Computed values

Within r2SCAN molecular dynamics, one impact of a neutral 35 eV Ar atom on free sheet of graphene (incident along the normal, aimed at a point 0.1 Å from the middle of the widest gap between the top atoms, on a line that passes 1.32 Å from C at the top and 1.36 Å from C at the top, slab at 0 K) (remark: one trajectory, not a mean) is found to have a maximum penetration depth of Ar below the topmost surface atom (negative if above it) of -0.54 Å, a r_min(projectile–C) over the trajectory of 1.82 Å and a maximum C recoil energy in the slab of 2.92 eV.